First-principles data

Crystal; Space group; Method; Result
Sn2Ni2NbMg; R3m; r²SCAN; resistivity times mean free path along worst axis 72.7 ×10⁻¹⁶ Ω m²
Y3AuC; Pnma; r²SCAN; "resistivity times mean free path along worst axis 45.2 ×10⁻¹⁶ Ω m²; spin polarisation of current -7 %"
ScHf4NbSi4; P4/m; r²SCAN; "resistivity times mean free path along worst axis 19.4 ×10⁻¹⁶ Ω m²; spin polarisation of current 11 %"
RhNi3Y2P4; P-4m2; r²SCAN; "resistivity times mean free path along worst axis 42.8 ×10⁻¹⁶ Ω m²; spin polarisation of current 17 %"